First-principles data

rhombohedral Cd₃ZnS₄ (space group R3m), (112̄0) facet, t_film = 6.0 Å; HISS; E_vac − E_VBM: 6.9 eV